{"formula": "PaIr3", "sg": "P4/mmm", "case": "Ag substituting for Ir (site 2 of 2), under +2.4% of biaxial strain in the (001) plane, 1 in 24", "xc": "PBEsol", "DOS within ~0.4 eV of EF [states/eV per atom]": 0.557}